First-principles data

We ran r²SCAN on YAg3Sc2Se6 (C2/m) and found that its first moment of the normalized silver partial phonon density of states is 48 cm-1, its first moment of the normalized yttrium partial phonon density of states is 130 cm-1, its first moment of the normalized scandium partial phonon density of states is 174 cm-1 and its first moment of the normalized selenium partial phonon density of states is 129 cm-1. We ran r²SCAN on trigonal potassium hexafluororhenate(IV) (No. 164) and found that its first moment of the normalized potassium partial phonon density of states is 115 cm-1, its first moment of the normalized rhenium partial phonon density of states is 176 cm-1 and its first moment of the normalized fluorine partial phonon density of states is 289 cm-1.